Simulation summary

| Compound | System | Method | Remark | Result |
|---|---|---|---|---|
| the aqueous cleavage of the Si-O bond of Si(OSiH3)3-OSiH3 (a cluster model of SiO2) by H3PO4 with H3O⁺ | 3 further explicit waters, etchant at 1 mol/L, its parts already together, an alternative to the lowest path found, associative path | ωB97M-V/C-PCM//B3LYP-D4 | this method missed its lab check | Gibbs energy barrier at 25 °C (largest rise from the reactants or any minimum reached first) 94.1 kJ/mol |
| Ta–O bond cleavage in TaO(OH)2-OTaO(OH)2 (a cluster model of Ta2O5) by HF in aqueous solution | no further explicit waters, etchant at 1 mol/L, a path on which the metal first binds the new group | ωB97M-V/SMD//B3LYP-D4 | this method missed its lab check; the metal has fewer neighbors than in many solids, so may react far more easily than its film; the metal may hold too few waters; ωB97M-V's barriers on metals are below measured ones; forms with a further bridge, which can be much lower, were left out | Gibbs energy barrier at 25 °C (largest rise from the reactants or any minimum reached first) 71.3 kJ/mol; log10 of the Eyring rate per bond in s⁻¹ (25 °C, 1 mol/L of etchant) 0.3 |
| wet-etch step in which aqueous OH⁻ breaks the Ge-O bond of the SiGe oxide model Ge(OH)3-OSiH3 | associative pathway, 4 additional explicit waters, etchant concentration 1 mol/L | ωB97M-V/C-PCM//B3LYP-D4 | this method missed its lab check | Gibbs energy barrier at 25 °C (largest rise from the reactants or any minimum reached first) 28.1 kJ/mol; log10 of the Eyring rate per bond in s⁻¹ (25 °C, 1 mol/L of etchant) 7.9 |
| cleavage of the Si–Cl bond in Si(SiH3)3–Cl (a cluster model of halogen-etched silicon) by HF in aqueous solution | associative pathway, 2 additional explicit waters, etchant concentration 1 mol/L | ωB97M-V/C-PCM//B3LYP-D4 | this method missed its lab check | Gibbs energy barrier at 25 °C (largest rise from the reactants or any minimum reached first) 75.8 kJ/mol; log10 of the Eyring rate per bond in s⁻¹ (25 °C, 1 mol/L of etchant) -0.5 |
| Si–C bond cleavage in the SiC or SiCO cluster model SiF3-CH2CH2SiH3 by HF2⁻ in aqueous solution | associative pathway, 3 additional explicit waters, etchant concentration 1 mol/L | ωB97M-V/SMD//B3LYP-D4 | this method missed its lab check; B3LYP-D4 and ωB97M-V disagree, so the saddle may be misplaced | Gibbs energy barrier at 25 °C (largest rise from the reactants or any minimum reached first) 104.9 kJ/mol; log10 of the Eyring rate per bond in s⁻¹ (25 °C, 1 mol/L of etchant) -5.6; log10 of the second-order Eyring rate constant per bond in L mol⁻¹ s⁻¹ (25 °C, dilute limit) -5.6 |
| F⁻-assisted hydrolysis of the Si–N bond in the silicon nitride cluster model SiF3-N(SiH3)2 in aqueous solution | +3 explicit H2O, 1 M etchant, associative route, 2nd alternative to the lowest route found | LC-ωPBE-D3(BJ)/SMD//B3LYP-D4 | this method missed its lab check; rough, as a constrained structure stands in for a saddle; ωB97M-V's Si-N barriers are far below those from measured etch rates | Gibbs energy barrier at 25 °C (largest rise from the reactants or any minimum reached first) 41.9 kJ/mol |
| Si–O bond cleavage in Si(OH)3-OSiH3 (a cluster model of SiO2) by H3PO4 in aqueous solution | 1 M etchant, no further explicit water, associative path | ωB97M-V/C-PCM//B3LYP-D4 | this method missed its lab check | Gibbs energy barrier at 25 °C (largest rise from the reactants or any minimum reached first) 76.1 kJ/mol; log10 of the Eyring rate per bond in s⁻¹ (25 °C, 1 mol/L of etchant) -0.5 |
| aqueous H2O2/HF oxidation of the corner Si(OH)-Si bond on an H-terminated Si10 cage representing Si(111) | explicit solvation +3 H2O, 1 M etchant, components pre-bound, alternative to the lowest path located, stepwise oxidation | PBE0-D3(BJ)/SMD//B3LYP-D4 | this method missed its lab check | Gibbs energy barrier at 25 °C (largest rise from the reactants or any minimum reached first) 98.2 kJ/mol |
| H3PO4-assisted hydrolysis of the Si–O bond in the SiO2 cluster model SiF3-OSi(OH)F2 in aqueous solution | +3 explicit H2O, 1 M etchant, associative route, 2nd alternative to the lowest route found | PBE0-D3(BJ)/SMD//B3LYP-D4 | this method missed its lab check; rough, as a constrained structure stands in for a saddle | Gibbs energy barrier at 25 °C (largest rise from the reactants or any minimum reached first) 44.4 kJ/mol |
| aqueous oxidation of the Si-Si bond of SiH2-SiH2 in the ring SiH2(SiH2)4 (a cluster model of amorphous silicon) by H2O2 | +3 explicit H2O, 1 M etchant, 1-step oxidation, alternative to the lowest route found | LC-ωPBE-D3(BJ)/SMD//B3LYP-D4 | this method missed its lab check | Gibbs energy barrier at 25 °C (largest rise from the reactants or any minimum reached first) 159.3 kJ/mol |
| the aqueous cleavage of the Si-O bond of Si(CH3)(OH)2-OSiH3 (a cluster model of a low-k organosilicate) by water | 1 further explicit water, in pure water, direct path with no adduct | r²SCAN-D4/SMD//B3LYP-D4 | this method missed its lab check | Gibbs energy barrier at 25 °C (largest rise from the reactants or any minimum reached first) 115.4 kJ/mol; log10 of the Eyring rate per bond in s⁻¹ (25 °C, in pure water) -7.4 |
| aqueous-phase hydrolysis of the W-O linkage by water in the WO2(OH)-OWO2OH cluster representing WO3 | hydrolysis pathway, in pure water, 2 extra water molecules treated explicitly | ωB97M-V/C-PCM//B3LYP-D4 | this method missed its lab check; rough, as its top isn't a saddle; the metal has fewer neighbors than in many solids, so may react far more easily than its film; the metal may hold too few waters; ωB97M-V's barriers on metals are below measured ones; forms with a further bridge, which can be much lower, were left out | Gibbs energy barrier at 25 °C (largest rise from the reactants or any minimum reached first) 23.0 kJ/mol; log10 of the Eyring rate per bond in s⁻¹ (25 °C, in pure water) 8.8 |
| the aqueous cleavage of the Hf-O bond of Hf(OH)3-OHf(OH)3 (a cluster model of HfO2) by H3PO4 | 3 further explicit waters, etchant at 1 mol/L, a path on which the metal first binds the new group | ωB97M-V/C-PCM//B3LYP-D4 | this method missed its lab check; the metal has fewer neighbors than in many solids, so may react far more easily than its film; the metal may hold too few waters; ωB97M-V's barriers on metals are below measured ones; forms with a further bridge, which can be much lower, were left out | Gibbs energy barrier at 25 °C (largest rise from the reactants or any minimum reached first, even off the path) 57.5 kJ/mol; log10 of the Eyring rate per bond in s⁻¹ (25 °C, 1 mol/L of etchant) 2.7 |
| reaction of H2O2 with VO(OH)2–OVO(OH)2 (model compound for V2O5) in water that cleaves the V–O linkage but not the reagent's O–O bond | explicit solvation by 3 further H2O, 1 mol dm⁻³ etchant, mechanism in which the metal first coordinates the new ligand | r²SCAN-D4/SMD//B3LYP-D4 | this method missed its lab check; the metal has fewer neighbors than in many solids, so may react far more easily than its film; the metal may hold too few waters; ωB97M-V's barriers on metals are below measured ones; forms with a further bridge, which can be much lower, were left out | Gibbs energy barrier at 25 °C (largest rise from the reactants or any minimum reached first) 47.1 kJ/mol; log10 of the Eyring rate per bond in s⁻¹ (25 °C, 1 mol/L of etchant) 4.5 |
| aqueous cleavage of the Ge-Ge bond of Ge(OGeH3)(GeH3)2-GeH3 (a cluster model of germanium under its native oxide) by water | microsolvated by 3 additional waters, in pure water, associative channel | r²SCAN-D4/SMD//B3LYP-D4 | this method missed its lab check; ωB97M-V's barriers for Ge and SiGe are far above those from measured etch rates | Gibbs energy barrier at 25 °C (largest rise from the reactants or any minimum reached first) 133.3 kJ/mol; log10 of the Eyring rate per bond in s⁻¹ (25 °C, in pure water) -10.6 |
| aqueous cleavage of the In-O bond of In(OH)2(H2O)-OZn(OH)(H2O)2 (a cluster model of an oxide of In, Ga, Zn or Sn, such as IGZO or ITO) by H2O2 (keeping its O-O bond) | explicit solvation by 3 further H2O, 1 mol dm⁻³ etchant, mechanism in which the metal first coordinates the new ligand | ωB97M-V/C-PCM//B3LYP-D4 | this method missed its lab check; the metal has fewer neighbors than in many solids, so may react far more easily than its film; the metal may hold too few waters; ωB97M-V's barriers on metals are below measured ones; forms with a further bridge, which can be much lower, were left out | Gibbs energy barrier at 25 °C (largest rise from the reactants or any minimum reached first) 27.7 kJ/mol; log10 of the Eyring rate per bond in s⁻¹ (25 °C, 1 mol/L of etchant) 7.9 |
| Ge–Si bond cleavage in Ge(SiH3)2(OH)-SiH3 (SiGe cluster model) by HF2⁻ and NH4⁺ in aqueous solution | extra explicit H2O: 3, etchant: 1 mol/L, preassociated, pathway: direct, no adduct | ωB97M-V/SMD//B3LYP-D4 | this method missed its lab check; ωB97M-V's barriers for Ge and SiGe are far above those from measured etch rates | Gibbs energy barrier at 25 °C (largest rise from the reactants or any minimum reached first) 154.7 kJ/mol; log10 of the Eyring rate per bond in s⁻¹ (25 °C, 1 mol/L of preassociated etchant) -14.3 |
| Si–N bond cleavage by aqueous HF2⁻ in the silicon nitride cluster model Si(OH)3-NHSiH3 | associative pathway, 4 additional explicit waters, etchant concentration 1 mol/L | ωB97M-V/SMD//B3LYP-D4 | this method missed its lab check; ωB97M-V's Si-N barriers are far below those from measured etch rates | Gibbs energy barrier at 25 °C (largest rise from the reactants or any minimum reached first) 49.7 kJ/mol; log10 of the Eyring rate per bond in s⁻¹ (25 °C, 1 mol/L of etchant) 4.1; log10 of the second-order Eyring rate constant per bond in L mol⁻¹ s⁻¹ (25 °C, dilute limit) 4.1 |
| the aqueous cleavage of the Al-O bond of Al(OH)2(H2O)-OSi(OH)3 (a cluster model of a silicate of Al) by H3PO4 | 3 further explicit waters, etchant at 1 mol/L, a path on which the metal first binds the new group | LC-ωPBE-D3(BJ)/SMD//B3LYP-D4 | this method missed its lab check; the metal has fewer neighbors than in many solids, so may react far more easily than its film; the metal may hold too few waters; ωB97M-V's barriers on metals are below measured ones; forms with a further bridge, which can be much lower, were left out | Gibbs energy barrier at 25 °C (largest rise from the reactants or any minimum reached first) 46.9 kJ/mol; log10 of the Eyring rate per bond in s⁻¹ (25 °C, 1 mol/L of etchant) 4.6 |
| Ge-Si bond oxidation in an aqueous medium with HO2⁻ as the oxidant (SiGe represented by a GeH(SiH3)F-SiH3 cluster) | extra explicit H2O: 3, etchant: 1 mol/L, reaction type: multistep oxidation | r²SCAN-D4/SMD//B3LYP-D4 | this method missed its lab check; ωB97M-V's barriers for Ge and SiGe are far above those from measured etch rates | Gibbs energy barrier at 25 °C (largest rise from the reactants or any minimum reached first, even off the path) 22.2 kJ/mol; log10 of the Eyring rate per bond in s⁻¹ (25 °C, 1 mol/L of etchant) 8.9 |
| wet chemical oxidation of the Ga-As bond in GaAs (cluster model Ga(OH)2(H2O)-AsH2) by aqueous H2O2 | 1 further explicit water, etchant at 1 mol/L, a second alternative to the lowest path found, multistep oxidation | LC-ωPBE-D3(BJ)/SMD//B3LYP-D4 | this method missed its lab check; the metal has fewer neighbors than in many solids, so may react far more easily than its film; the metal may hold too few waters; ωB97M-V's barriers on metals are below measured ones | Gibbs energy barrier at 25 °C (largest rise from the reactants or any minimum reached first) 136.5 kJ/mol |
| the aqueous cleavage of the Si-H bond of SiH(NH2)2-H (a cluster model of hydrogen-rich nitride or polysilazane) by OH⁻ | 3 further explicit waters, etchant at 1 mol/L, associative path | LC-ωPBE-D3(BJ)/SMD//B3LYP-D4 | this method missed its lab check | Gibbs energy barrier at 25 °C (largest rise from the reactants or any minimum reached first) 62.2 kJ/mol; log10 of the Eyring rate per bond in s⁻¹ (25 °C, 1 mol/L of etchant) 1.9 |
| acid-promoted hydrolysis of the Zr–N linkage in ZrF3-NHZr(OH)3, a molecular model of surface-oxidised zirconium nitride, by H3O⁺ in the aqueous phase | extra explicit H2O: 3, etchant: 1 mol/L, reaction type: hydrolysis | r²SCAN-D4/SMD//B3LYP-D4 | this method missed its lab check; the metal has fewer neighbors than in many solids, so may react far more easily than its film; the metal may hold too few waters; ωB97M-V's barriers on metals are below measured ones; forms with a further bridge, which can be much lower, were left out | Gibbs energy barrier at 25 °C (largest rise from the reactants or any minimum reached first) 60.1 kJ/mol; log10 of the Eyring rate per bond in s⁻¹ (25 °C, 1 mol/L of etchant) 2.3 |
| aqueous cleavage of the Si-O bond of Si(OH)2-O in the ring Si(OH)2O(SiH2O)2 (a cluster model of strained SiO2) by HO2⁻ (keeping its O-O bond) | associative pathway, 3 additional explicit waters, etchant concentration 1 mol/L | ωB97M-V/C-PCM//B3LYP-D4 | this method missed its lab check | Gibbs energy barrier at 25 °C (largest rise from the reactants or any minimum reached first) 49.9 kJ/mol; log10 of the Eyring rate per bond in s⁻¹ (25 °C, 1 mol/L of etchant) 4.0 |
| Si–O bond hydrolysis of Si(OH)3-OH in water | alternative associative route rather than the lowest found, in neat water with 4 additional explicit waters | r²SCAN-D4/SMD//B3LYP-D4 | this method missed its lab check | Gibbs energy barrier at 25 °C (largest rise from the reactants or any minimum reached first) 72.8 kJ/mol |
| aqueous-phase Si–H bond rupture in the hydrogen-rich nitride or polysilazane model SiH2(NH2)–H induced by HF2⁻ | associative pathway, 3 additional explicit waters, etchant concentration 1 mol/L | DLPNO-CCSD(T)/CBS//B3LYP-D4 plus ωB97M-V/SMD solvation | this method missed its lab check; probably overstates the barrier, as another protonated group would leave first | Gibbs energy barrier at 25 °C (largest rise from the reactants or any minimum reached first) 71.5 kJ/mol; log10 of the Eyring rate per bond in s⁻¹ (25 °C, 1 mol/L of etchant) 0.3 |
| the aqueous cleavage of the In-O bond of In(OH)2(H2O)-OSi(OH)3 (a cluster model of a silicate of In) by HCl | 3 further explicit waters, etchant at 1 mol/L, its parts already together, an alternative to the lowest path found, a path on which the metal first binds the new group | ωB97M-V/SMD//B3LYP-D4 | this method missed its lab check; the metal has fewer neighbors than in many solids, so may react far more easily than its film; the metal may hold too few waters; ωB97M-V's barriers on metals are below measured ones; forms with a further bridge, which can be much lower, were left out | Gibbs energy barrier at 25 °C (largest rise from the reactants or any minimum reached first) 38.2 kJ/mol |
| NH2O⁻ attack on a Ge(SiH3)2(OH)-SiH3 cluster representing SiGe with Ge–Si bond rupture in aqueous medium | 1 M etchant, 3 more waters treated explicitly, direct channel with no intermediate adduct, distinct from the lowest-lying path found | LC-ωPBE-D3(BJ)/SMD//B3LYP-D4 | this method missed its lab check; ωB97M-V's barriers for Ge and SiGe are far above those from measured etch rates | Gibbs energy barrier at 25 °C (largest rise from the reactants or any minimum reached first) 98.1 kJ/mol |
| wet chemical oxidation of the In-As bond in InAs (cluster model In(OH)2(H2O)-AsH2) by aqueous H2O2 | with 4 more explicit water molecules and 1 mol dm⁻³ etchant, oxidation in more than one step, not the most favourable route found | LC-ωPBE-D3(BJ)/SMD//B3LYP-D4 | this method missed its lab check; the metal has fewer neighbors than in many solids, so may react far more easily than its film; the metal may hold too few waters; ωB97M-V's barriers on metals are below measured ones | Gibbs energy barrier at 25 °C (largest rise from the reactants or any minimum reached first) 155.2 kJ/mol |
| aqueous cleavage of the Si-Si bond of Si(OH)F-Si on an edge of a ten-atom cage cut from silicon and capped with H, as on a (100) face (a cluster model of silicon) by acid hydrolysis with H3O⁺ | associative pathway, 3 additional explicit waters, etchant concentration 1 mol/L | r²SCAN-D4/SMD//B3LYP-D4 | this method missed its lab check; probably too high, as the hydronium must stay beside the bond | Gibbs energy barrier at 25 °C (largest rise from the reactants or any minimum reached first) 117.1 kJ/mol; log10 of the Eyring rate per bond in s⁻¹ (25 °C, 1 mol/L of etchant) -7.7 |
| the aqueous cleavage of the B-N bond of B(NH2)(OH)-NHB(NH2)2 (a cluster model of boron nitride) by water (helped by H3PO4) | 3 further explicit waters, etchant at 1 mol/L, an alternative to the lowest path found, associative path | PBE0-D3(BJ)/SMD//B3LYP-D4 | this method missed its lab check | Gibbs energy barrier at 25 °C (largest rise from the reactants or any minimum reached first) 40.1 kJ/mol |
| Sn(OH)3-OGa(OH)2(H2O) cluster (model of an In-, Ga-, Zn- or Sn-based oxide such as IGZO or ITO) undergoing Sn-O bond cleavage by H3PO4 in aqueous solution | explicit solvation by 3 further H2O, 1 mol dm⁻³ etchant, mechanism in which the metal first coordinates the new ligand | PBE0-D3(BJ)/SMD//B3LYP-D4 | this method missed its lab check; a lower path may exist; the metal has fewer neighbors than in many solids, so may react far more easily than its film; the metal may hold too few waters; ωB97M-V's barriers on metals are below measured ones; forms with a further bridge, which can be much lower, were left out | Gibbs energy barrier at 25 °C (largest rise from the reactants or any minimum reached first) 61.5 kJ/mol; log10 of the Eyring rate per bond in s⁻¹ (25 °C, 1 mol/L of etchant) 2.0 |